Simulation summary

transition-state theory on HSE06-D3(BJ)//r²SCAN+rVV10 predicts that the reaction Si-H* + MoO2Cl2 → Si-MoO2Cl* + HCl (ligand exchange on a hydrogen-ended surface) on Si(111) terminated by one H atom per outermost Si atom (1.15 nm² cell) (remark: not checked against measurements) has a log10 of the rate of crossing the barrier in s⁻¹ (from the gas at 1 Torr, per free site, 100 °C) of -11.0, a log10 of the rate of crossing the barrier in s⁻¹ (from the gas at 1 Torr, per free site, 200 °C) of -8.4, a log10 of the rate of crossing the barrier in s⁻¹ (from the gas at 1 Torr, per free site, 300 °C) of -6.7, a log10 of the rate of crossing the barrier in s⁻¹ (from the gas at 1 Torr, per free site, 400 °C) of -5.5, a log10 of the rate constant of crossing the barrier in s⁻¹ (from the adsorbed state, 100 °C) of -5.4 and a log10 of the rate constant of crossing the barrier in s⁻¹ (from the adsorbed state, 200 °C) of -1.6.

transition-state theory on r²SCAN+rVV10 gives the reaction O-MoOCl3* + H2O → O-MoOCl2(OH)* + HCl (co-reactant's ligand exchange; following O-H* + MoOCl4 → O-MoOCl3* + HCl; the grafted Mo is bonded to one O of the surface) on α-cristobalite SiO2(101) with 4.9 single silanols per nm² (1.63 nm² cell) (remark: this method missed its lab check on barriers; the products lie above the transition state) a log10 of the rate of crossing the barrier in s⁻¹ (from the gas at 1 Torr, per free site, 300 °C) of 4.8, a log10 of the rate of crossing the barrier in s⁻¹ (from the gas at 1 Torr, per free site, 400 °C) of 4.2, a log10 of the rate constant of crossing the barrier in s⁻¹ (from the adsorbed state, 100 °C) of 6.0, a log10 of the rate constant of crossing the barrier in s⁻¹ (from the adsorbed state, 200 °C) of 7.2, a log10 of the rate constant of crossing the barrier in s⁻¹ (from the adsorbed state, 300 °C) of 8.1 and a log10 of the rate constant of crossing the barrier in s⁻¹ (from the adsorbed state, 400 °C) of 8.6.